Computed values

crystal	symmetry	functional	electronic density of states near the Fermi level (within about 0.2 eV) [states/eV per atom]
NaLiNbO2	P3m1	vdW-DF-cx	0.349